Task: estimate the PBEsol on rescaled r2SCAN geometries result for a pair of substitutional chlorine (replacing copper) and interstitial oxygen atoms in cubic copper [Fm-3m] (supercell of 108 sites, pair distance 3.53 Å, 1 shared host neighbour, O with 6 neighbouring Cu) (remark: not checked against measurements).
Answer: binding energy (positive for attraction) 0.019 eV